Formula, Symmetry, System, Method, Remark, Result
Cu5Ba2F14, C2/c, "neutral fluorine vacancy, site 8f at 0.03 0.07 0.64, F-rich", r2SCAN, -, unrelaxed defect formation energy 4.08 eV; change in total magnetic moment 1 μ_B
MgCdTe2, Pmn21, "(110) surface, ending in MgCdTe2 over MgCdTe2, from the bulk band edges", r2SCAN+rVV10, -, valence band maximum below the vacuum level 5.8 eV
monoclinic HfO2, P21/c, Zr on Hf's site next to interstitial H, PBE0, -, transition level (-1/+1) above Ev 4.41 eV
KNOF2 (001), Pnma, "terminated by O over N, 2 F, K and O", r2SCAN, -, filled surface-state position with respect to the VB maximum 0.18 eV; direction-averaged surface stress (tensile positive) -0.1 N/m
HgMg2Se3, Cc, "magnesium vacancy, site 4a at 0.0 0.25 0.5", r2SCAN+rVV10 with HSE06 band edges, -, zero-phonon line for electron capture in charge state -1 0.94 eV; E_rel (e⁻ capture at q = -1) 0.55 eV; mean energy of the phonons coupled to electron capture by a center of charge -1 22 meV; lower limit on the Huang–Rhys factor for electron capture by a center of charge -1 25.1; classical activation energy for non-radiative electron capture by a centre of charge -1 0.07 eV
CuNi3 (102), P4/mmm, terminated by CuNi3 over CuNi3, r2SCAN, -, work function φ 4.9 eV
Li8PbO6 (octalithium plumbate), R-3, "substitutional aluminum on the lead site, in the growth that favours it most", r2SCAN with HSE06 band edges, further charges may be stable, energy of formation for net charge 0 with the electron chemical potential at the VBM 2.04 eV; energy of formation for net charge -1 with the electron chemical potential at the VBM 3.68 eV
Ga2CuAsTe2, I-4m2, -, r2SCAN+rVV10 with HSE06 band edges, -, p-type pinning energy E_pin(p) − E_VBM -0.38 eV; n-type Fermi-level limit below the conduction band edge 0.38 eV
yavapaiite-type BaSnP2O8 (11-2), -, terminated by O over O and 2 O, r2SCAN, -, vertical relaxation of surface oxygen (negative towards the centre of the slab) -0.20 angstrom
YGa0.5Ge0.5, Cmcm, randomly mixed alloy, r2SCAN, -, mean magnitude of ms(Y) inside atomic spheres 0.06 μ_B
CuGa3As2Te2, P-4m2, "Cu on Ga's site, site 1d at 0 0 0.5", r2SCAN+rVV10 with HSE06 band edges, further charges may be stable, acceptor ionization energy (-1/0) 0.04 eV; acceptor level (-1/0) below Ec 0.90 eV; double acceptor level (-2/-1) above Ev 0.14 eV; double acceptor level (-2/-1) below Ec 0.79 eV
Sc2Ba3O5S, P4/mmm, "Ba_i migration, ion charge: 2, path: the easiest", HSE06 on a learned potential's paths, -, migration energy barrier 0.18 eV
LaSeCl (001), Pnma, "terminated by Se over La, from the bulk band edges", HSE06, -, valence band maximum below the vacuum level 5.7 eV
Be3ZnSe4 (310), P-43m, "terminated by Zn (out of ZnBeSe2) over Se (out of Be2Se2), ZnBeSe (out of ZnBeSe2), BeSe2 (out of Be2Se2) and ZnBeSe2, from the bulk band edges", r2SCAN, -, electron affinity χ 2.1 eV
LaSb3O9 (001), Cmcm, "terminated by half a layer of LaO over O, from the bulk band edges", r2SCAN, -, valence band maximum below the vacuum level 5.4 eV
ThCr2Si2-type Ni2PrAs2 (103), I4/mmm, terminated by Ni over As, r2SCAN, -, surface energy 0.7 J/m^2